DFT results

Crystal	Space group	System	Method	Lowest optical phonon at the zone centre (negative if imaginary) [cm⁻¹]
hafnium(IV) telluride	P3̄m1	uniaxially strained by -3% along [11̄00]	PBE+D3(BJ)	103.4
AgAuPd₂In₈	P422	-	PET-OMat-S (machine-learned potential)	27.93
ordered Ti₃Ga₀.₅Al₀.₅C	P4/mmm	-	PBEsol	150.1
AuCuSnBi	P3m1	+2% isotropic strain within the (112̄0) plane	PBE	64.70